Ag2 Nb3 (I4/mmm, no. 139) | DFT (r2SCAN) | D(E) averaged from about 0.2 eV below to about 0.2 eV above EF 0.637 states/eV per atom
Co1 Ti2, thin (001)-oriented layer, ≈10-Å-thick layer, film plane {100} in the underlying cubic frame, outermost Ti exchanged for Nb | WC | D(E) averaged from about 0.2 eV below to about 0.2 eV above EF 1.863 states/eV per atom | largest atomic spin magnetic moment 0.000 Bohr magnetons
Ca1 Ni1 P2 Pd1, thin (100)-oriented layer, thickness of about 8 Å, with substitution of the outermost Ca by Sr | DFT (PBEsol) | D(E) averaged from about 0.2 eV below to about 0.2 eV above EF 0.416 states/eV per atom
NpB12 (Fm-3m), (001) surface, 11.1 Å film | DFT (r2SCAN) | D(E) averaged from about 0.2 eV below to about 0.2 eV above EF 0.160 states/eV per atom | spin polarization near the Fermi level -27.52 % | largest atomic spin magnetic moment 3.307 Bohr magnetons
Ti2 W1 (I4/mmm, no. 139) | optB88-vdW | D(E) averaged from about 0.2 eV below to about 0.2 eV above EF 1.726 states/eV per atom | avg. Fermi velocity vF 2.641 10⁵ m/s
Al2 Ni1 Pd6, thin (001)-oriented layer, thickness ≈ 12 Å, indexed as {110} in the underlying tetragonal cell, Ga substituted for the outermost Al | DFT (PBEsol) | D(E) averaged from about 0.2 eV below to about 0.2 eV above EF 0.683 states/eV per atom
Pt2 Sn1 Y1, thin (10-10)-oriented layer, thickness of about 12 Å, with substitution of the outermost Pt by Au | hybrid DFT (HSE06) | D(E) averaged from about 0.2 eV below to about 0.2 eV above EF 0.384 states/eV per atom
Au1 Ga3 Ge2 La3 (P-62m, no. 189) | N12 | D(E) averaged from about 0.2 eV below to about 0.2 eV above EF 0.532 states/eV per atom
Al1 Mo1 Rh2 (P4/mmm, no. 123), (110) face, 9.9 Å thick film | v2-sregTM | D(E) averaged from about 0.2 eV below to about 0.2 eV above EF 0.784 states/eV per atom
Au4 Ni1 (I4/m, no. 87) | r2SCAN-L | D(E) averaged from about 0.2 eV below to about 0.2 eV above EF 0.480 states/eV per atom
Ta5 Te2 (I4/mmm, no. 139) | HSE06+D3(BJ) | D(E) averaged from about 0.2 eV below to about 0.2 eV above EF 0.443 states/eV per atom
Ga4 Mg1 Sr1 (P6/mmm, no. 191), (11-20) face, 9.1 Å thick film | mBEEF (remark: doubtful) | D(E) averaged from about 0.2 eV below to about 0.2 eV above EF 0.439 states/eV per atom
Ag1 Pt1 Y1 (Cmcm, no. 63), (010) face, 14.3 Å thick film | DFT (PBEsol) | D(E) averaged from about 0.2 eV below to about 0.2 eV above EF 0.480 states/eV per atom
Ge1 V1 Zr1 (I4/mmm, no. 139), (001) face, 7.2 Å thick film | mBEEF | D(E) averaged from about 0.2 eV below to about 0.2 eV above EF 0.776 states/eV per atom
Y2RhGa3 (P63/mmc), (10-10) surface, 14.2 Å film | r2SCAN+rVV10 | D(E) averaged from about 0.2 eV below to about 0.2 eV above EF 0.429 states/eV per atom
RuB2 (ruthenium diboride) (Pmmn, no. 59) | hybrid DFT (HSE06) | D(E) averaged from about 0.2 eV below to about 0.2 eV above EF 0.124 states/eV per atom
Y6Ga2Al (P-62m), (10-10) surface, 6.7 Å film | DFT (PBEsol) | D(E) averaged from about 0.2 eV below to about 0.2 eV above EF 1.447 states/eV per atom
In1 Pt5, thin (010)-oriented layer, thickness t ≈ 12 Å | HISS | D(E) averaged from about 0.2 eV below to about 0.2 eV above EF 0.587 states/eV per atom
Co2 Sn1 Zr2 (Cmmm, no. 65) | v2-sregTM | D(E) averaged from about 0.2 eV below to about 0.2 eV above EF 0.794 states/eV per atom
VGe2 (vanadium digermanide) (I4/mmm, no. 139), (100) face, 4.9 Å thick film | DFT (PBEsol) | D(E) averaged from about 0.2 eV below to about 0.2 eV above EF 0.819 states/eV per atom
Al3 Ti1 Zr2 (P6_3/mmc, no. 194), (10-10) face, 14.0 Å thick film | BEEF-vdW | D(E) averaged from about 0.2 eV below to about 0.2 eV above EF 1.082 states/eV per atom
CoNiAs (P-62m) | SG4 | D(E) averaged from about 0.2 eV below to about 0.2 eV above EF 0.772 states/eV per atom
VRhSb (F-43m), (110) surface, 8.5 Å film | DFT (LDA) | D(E) averaged from about 0.2 eV below to about 0.2 eV above EF 0.741 states/eV per atom | spin polarization near the Fermi level 79.60 % | largest atomic spin magnetic moment 1.871 Bohr magnetons
Mo1 Nb7 (I4/mmm, no. 139) | DFT (r2SCAN) | D(E) averaged from about 0.2 eV below to about 0.2 eV above EF 1.255 states/eV per atom